Computed values

| Compound | System | Method | Remark | s-projected atomic spin population (PAW sphere) [electrons] | p-orbital spin population in the atom's PAW sphere [electrons] | d contribution to the atomic spin moment inside the PAW sphere [electrons] |
|---|---|---|---|---|---|---|
| InGaZnO4 (amorphous) | In atom (neighbours O at 2.12, 2.12, 2.13, 2.14 and 2.22 Å; nearest metal Zn at 3.12 Å; 5.06 Å from the defect) at an O vacancy with one H 4.1 Å away (charge 0; as H on metal; the missing O was bonded to 2 In, 1 Ga and 1 Zn; the metals nearest to the vacant site are In at 1.9 Å, In at 2.1 Å, Zn at 2.2 Å, Ga at 3.3 Å and Ga at 3.4 Å) | LAK on r2SCAN geometries | a learned potential made the glass; it may ionize in a larger cell; this form is never the stable one in HSE06 | 0.003 | 0.000 | 0.000 |